Crystal & Symmetry & Theory & Result \\
\hline
CeIr$_2$B$_2$C & #139 & r2SCAN & unscreened Drude plasma energy 2.23 eV; position of the lowest plasmon resonance 17.86 eV; solar absorptivity of the opaque material 44 %; visible light transmittance of a 10 nm film 23 %; average interband ε₂ between 800 and 2500 nm 40 \\
SrPt$_2$Al & #166 & r2SCAN & modulus of rigidity 55.0 GPa; elastic modulus 143 GPa; transverse contraction ratio 0.30; density 11 g/cm3; inverse volume compressibility 120 GPa; elastic anisotropy (universal index) 0.20 \\
La$_6$PdCl$_{11}$ & #12 & r²SCAN+rVV10 & effective density of states for holes at T = 300 K 1.4e+20 cm^-3; energy offset ΔE to the next same-spin valence band 0.56 eV; energy distance to the opposite-spin VBM 0.48 eV \\
Sr$_3$Ni$_2$Zn$_2$P$_4$ & #164 & r2SCAN & distance between the nearest nickel and phosphorus atoms 2.30 Å; distance between the nearest zinc and phosphorus atoms 2.40 Å; distance between the nearest strontium and phosphorus atoms 3.04 Å; distance between the nearest strontium and nickel atoms 3.19 Å \\